{"compound": "diamond cubic Si", "system": "molybdenum in an interstitial position (Mo_i), charge +1, spin 1/2, about C3v symmetry, nucleus: Si with 4 Si at 2.36 to 2.37 Å, 5.93 Å from the atom with the most spin, mean of 3 alike", "method": "r2SCAN on HSE06 geometries", "remark": "sensitive to the k-mesh", "Voronoi spin population of the atom [electrons]": 0.009}